First-principles data

Q: What does r2SCAN give for La3Rh2CuIn3 [P31m]?
A: The lattice constant a is 7.604 Å and the lattice constant c is 4.160 Å.

Task: estimate the r2SCAN result for Pd substituting for Si in 2H-SiC [P63mc] (1 in 24).
Answer: lattice constant a 3.096 Å, lattice constant c 5.048 Å, mean distance from the doped site to its 4 nearest neighbours 2.078 Å and change in volume per atom 1.343 %